Simulation summary

With r²SCAN+U, we obtain for the (0001) surface of SnNiTeO6 (P-31c, #163) (outermost layer Sn, subsurface 3 O, from the bulk band edges) an ionization energy of 6.30 eV.

With r²SCAN+rVV10, we obtain for the (311) surface of Sr8N4S (F-43m, #216) (outermost layer a half-occupied layer of Sr, subsurface Sr and Sr, from the bulk band edges) an ionization energy of 2.36 eV.